DFT results

r2SCAN meta-GGA predicts that Zr2Au6Zn (C2/m) has a N(EF) with SOC of 0.36 per eV per atom.